Simulation summary

RPBE gives Nb2AlC MAX phase [P63/mmc] (remark: not checked against measurements) a product ρλ of resistivity and mean free path (constant mean free path, along a) of 10.3 ×10⁻¹⁶ Ω m², a product ρλ of resistivity and mean free path (constant mean free path, along c) of 37.3 ×10⁻¹⁶ Ω m² and a product ρλ of resistivity and mean free path (constant mean free path, averaged over directions) of 13.6 ×10⁻¹⁶ Ω m².
HSE06 ΔSCF on r2SCAN+rVV10 geometries predicts that a surface O atom (bonded to Si, and to Si of the adsorbate; 0.3 Å below the adsorbate-free surface's top heavy atom) beside the adsorbed product of the step O-SiH3* + O3 → O-SiH2(OOOH)* (earlier: SiH3(NiPr2) binds at O-H and loses NiPr2 as HNiPr2) on α-cristobalite SiO2(101) with 4.9 single silanols per nm² (coverage 0.61 per nm²) (remark: its lab check passed, but had no case like this; the product may have lower forms) has a core-level O 1s binding energy (from the vacuum level of the adsorbate-free surface, calibrated to one measured line) of 538.04 eV and a core-level O 1s binding-energy shift (relative to the substrate's own line) of 0.09 eV.
ωB97X-D3(BJ) gives gaseous NBr2⁺ (singlet, cation of: nitrogen dibromide) a Hirshfeld charge on the N atom of 0.03 e and a Hirshfeld charge on each Br atom of 0.49 e.
RPBE//PBE0-D3(BJ) gives the gas-phase reaction Al(CH3CH(CH2)CH3)2Cp → AlH(CH3CH(CH2)CH3)Cp + CH3C(CH2)CH3 (remark: the same calculation in ωB97M-V missed its lab check) a reaction enthalpy at 298 K of 53.5 kJ/mol.
PW6B95-D3(BJ)//ωB97X-D3(BJ) gives the vapor-phase ligand metathesis of TiF4 with BH3 giving TiHF3 and BH2F (remark: not checked against measurements) a reaction enthalpy at 298 K of 42.1 kJ/mol.
PBE0-D3(BJ)//ωB97X-D3(BJ) predicts that the gas-phase ion-pair formation e⁻ + 4-CF3C6H4NH2 → C7H4F3⁺ (SMILES FC(F)(F)c1cc[c]cc1) + NH2⁻ + e⁻ (parent molecule: 4-(trifluoromethyl)aniline) (remark: not checked against measurements) has a thermochemical threshold energy at 0 K of 12.67 eV.
r²SCAN gives an O atom (neighbours Zn at 1.87 Å (which has 3 O), In at 2.15 Å (5 O), In at 2.16 Å (4 O), Zn at 2.40 Å (5 O); 3.57 Å from the defect) at an O vacancy (charge +1; the missing O was bonded to 1 In, 1 Ga and 1 Zn; nearest metals In at 2.0 Å, Zn at 2.0 Å, Ga at 2.6 Å, Ga at 3.2 Å and In at 3.8 Å) in amorphous InGaZnO4 (cooled at 3 K/ps) (remark: a learned potential made the glass; it may ionize in a larger cell; this form is never the stable one in HSE06) a net s spin on the atom (in its PAW sphere) of 0.005 electrons and a net p spin on the atom (in its PAW sphere) of 0.024 electrons.
r2SCAN+rVV10 gives one Fe atom on free-standing pristine monolayer 1T-HfSe2 (where it lands, in a periodic sheet of 48 atoms) a highest filled level relative to the vacuum (on the atom's side) of -5.56 eV and a lowest empty level relative to the vacuum (on the atom's side) of -4.78 eV.
ωB97X-D3(BJ) predicts that gaseous FeBr(CO)3 (name: bromotricarbonyliron) (remark: a ground state's spin is unsure) has a Fe-Br distance of 2.362 Å, a shortest Fe-C distance (center to ligand) of 1.793 Å, a longest Fe-C distance (center to ligand) of 1.866 Å, a smallest Br-Fe-C angle of 86 degrees, a largest Br-Fe-C angle of 180 degrees and a smallest C-Fe-C angle of 94 degrees.
PBEsol on r2SCAN geometries gives one impact of a neutral 14.3 eV Xe atom on bare Pt(111) surface (θi = 45° from the normal, impact parameters b1 = 1.84 Å and b2 = 1.91 Å (both top-layer Pt), Ts = 0 K, at F_max on the projectile) (remark: not checked against measurements; one trajectory, not a mean) a potential energy (relative to the slab at rest and the projectile far away) of 4.04 eV.
r²SCAN predicts that an O atom (bonded to 4 In at 2.05 to 2.56 Å) in amorphous multicomponent oxide with In, Ga and Zn cations in a mole ratio of 3:1:2 (quenched sample no. 3, free of defects) (remark: such values missed their lab check; a learned potential made the glass) has a quadrupole coupling C_Q of ¹⁷O of -2.74 MHz and a field-gradient asymmetry η of 0.74.
transition-state theory on r2SCAN+rVV10 (no better than guessing on published processes) predicts that the initial uptake of Hf(NO3)4 with no inhibitor on a-WO3 (4.1 OH/nm², model of W native oxide) vs. a-SiO2 (4.1 OH/nm²) (gas-phase precursor at a pressure of 10 Pa) (remark: this method missed its lab check on sticking probabilities; first steps on ideal surfaces, not a film's selectivity; one patch of a glass that a learned potential made; the limits are for a further step that takes 1 s or no time; the slab has a lower form; this approach missed its lab check on selectivity; uptake on oxidised W may be too high) has a lower limit of log10 of the uptake rate on oxidised W over that on SiO2 (150 °C) of 0.0 and a upper limit of log10 of the uptake rate on oxidised W over that on SiO2 (150 °C) of 1.8.
HSE gives Al on La's site in hexagonal La2O3 [P-3m1] (charge -1, spin 1/2, about Cs symmetry, nucleus: La with 7 O at 2.34 to 2.77 Å, 4.09 Å from the atom with the most spin, mean of 2 alike) (remark: hardly checked against measurements for such a metal; the cell is far too small for this state; the orbital term is left out, and may be large; the isotropic part lacks core polarization) an isotropic ¹³⁹La hyperfine coupling a of 12.9 MHz and an axial ¹³⁹La hyperfine coupling b (A∥ = a + 2b) of -0.23 MHz.
PBE0-D3(BJ)//ωB97X-D3(BJ) predicts that the gas-phase dissociative ionization e⁻ + Ga(OEt)2 → Ga(OEt)⁺ + OEt + 2 e⁻ (remark: not checked against measurements; a structure keeps a stray imaginary mode) has a thermochemical threshold energy at 0 K of 10.14 eV.
rev-vdW-DF2 predicts that the reaction Mo((CH3)3CN)2(CH3NCH2)(N(CH3)2)* → Mo((CH3)3CN)2(N(CH3)2)* + CH3NCH2* on Si-terminated hexagonal MoSi2(10-11) (remark: this method missed its lab check; only an estimate, as no saddle converged) has an activation barrier from the adsorbed reactant of 0.81 eV.
r2SCAN+rVV10 gives the band of the symmetric Ge-H stretch of GeH3 bonded to Ge (one mode per cell) at the reacting site after the step GeH4(g) → GeH3* + H* (at neighbouring atoms of two dimers in one row (bare Ge and bare Ge)) on clean Si(001)-2×1 (2.4 nm² cell) (remark: the product may have lower forms) a mean length of the stretching bonds of 1.528 Å and a Cartesian force constant between the bond's two atoms (along the bond) of 15.9 eV/Å².
HSE06 on r2SCAN geometries gives an In atom (neighbours O at 2.05, 2.08 and 2.08 Å; nearest metal In at 3.21 Å; 3.77 Å from the defect) with the most spin in its sphere at an O vacancy holding one H (charge 0; as H on metal; the missing O was bonded to 3 In; nearest metals In at 2.1 Å, In at 2.1 Å, In at 3.1 Å, In at 3.7 Å and Ga at 3.7 Å) in amorphous In-Ga-Zn oxide (In:Ga:Zn = 10:1:1) (remark: not checked against measurements; a learned potential made the glass; it may ionize in a larger cell; this method's Ga and In couplings were 30 to 70% too small in two measured radicals; the isotropic part lacks core polarization; this form is never the stable one in HSE06) an isotropic ¹¹⁵In hyperfine coupling of 5366 MHz, a principal ¹¹⁵In hyperfine value (smallest in size) of 5291 MHz, a principal ¹¹⁵In hyperfine value (middle in size) of 5293 MHz and a principal ¹¹⁵In hyperfine value (largest in size) of 5515 MHz.
r2SCAN+rVV10 predicts that a bilayer of α-In2Se3-type Ga2S3 (fourfold side down) on α-In2Se3-type Ga2S3 (fourfold side up) with its upper layer shifted 5/6 of the cell's long diagonal from AcBbA AcCbA stacking (sites lettered from the bottom, anions in capitals, AcBbA BaAcB is at 1/3) (remark: not checked against measurements) has an energy relative to AcBbA BaAcB stacking of 40.32 meV per unit cell and an interlayer spacing between the facing atomic planes of 3.500 Å.
PBEsol on r2SCAN+rVV10 geometries gives (Ga, Nb) co-doped SrTiO3 perovskite (1 Ga and 1 Nb on Ti sites per 8 f.u.) (lowest-energy config. found, stress = 0, SG P1, pseudocubic a ≤ b ≤ c) (remark: not checked against measurements) a mean Born effective charge of Sr along a of 2.53 e, a mean Born effective charge of Sr along b of 2.53 e, a mean Born effective charge of Sr along c of 2.59 e, a mean Born effective charge of Ti along a of 6.73 e, a mean Born effective charge of Ti along b of 6.73 e and a mean Born effective charge of Ti along c of 7.14 e.
ωB97X-D3(BJ) gives the gas-phase reaction HfCp2Cl2 + Si(OH)(CH3)(OSiH3)2 → Hf(OSi(CH3)(OSiH3)2)Cp2Cl + HCl (second reactant: a molecular model of a silanol beside a methyl; surface modeled: a low-k organosilicate) an activation entropy at 298 K and 1 bar (from separated reactants, singlet path) of -232.4 J/(mol K) and a zero-point contribution to the activation enthalpy (from separated reactants, singlet path) of -0.9 kJ/mol.
r2SCAN (VASP) gives Ca_Au at the ISF on the (111) plane in Au [Fm-3m] (remark: this method missed its lab check) a change in the fault energy per 1% of sites (estimated for a dilute random solution) of -0.9 mJ/m².
harmonic transition-state theory on RPBE//rev-vdW-DF2 predicts that CH3N(CH)CH3* ⟶ CH3N(CH)CH2* + H* at the Ni-terminated (100) facet of δ-phase Ni2Si (lattice constants b < a < c) has a log10 of the forward rate constant in s⁻¹ (200 °C) of 3.6, a log10 of the forward rate constant in s⁻¹ (300 °C) of 5.0, a log10 of the forward rate constant in s⁻¹ (400 °C) of 6.1 and a log10 of the backward rate constant in s⁻¹ (300 °C, per site at unit coverages) of 8.4.
r²SCAN gives the Σ5 (310)[001] symmetric tilt grain boundary in rutile TiO2 (remark: may depend on the cell's size) a radius of the largest interstitial hole, to the nearest nucleus of 2.10 Å.
PBE0-D3(BJ) gives gaseous ScCl3(NHMe2) a dipole moment of 5.88 D, a HOMO energy of -8.57 eV, a calculated HOMO-LUMO gap of 7.13 eV, a zero-point energy of 261.2 kJ/mol, a standard entropy at 298 K of 443 J/(mol K) and a harmonic wavenumber of the strongest infrared band of 447 cm-1.